crystal & symmetry & system & theory & result & experimental value \\
\hline
Sc$_4$Si$_2$N & I4/mmm, tetragonal & - & PBEsol & mean atomic volume 17.6 Å3/atom & - \\
ZrCd$_2$Sb & I$\bar{4}$m2, tetragonal & - & PBEsol & computed band gap 0.00 eV & - \\
Rh2O3(II)-type Fe2O3 & Pbcn & -0.75% biaxial strain in the (100) plane & PBEsol & magnetic moment per atom 0.40 μ_B/atom & unstrained Fe2O3 (maghemite (γ)): saturation moment per atom = 0.5 μB \\
C$_8$H$_4$As$_2$ & P2$_1$/c, monoclinic & external pressure of 4 GPa & DSH & computed band gap 1.60 eV & - \\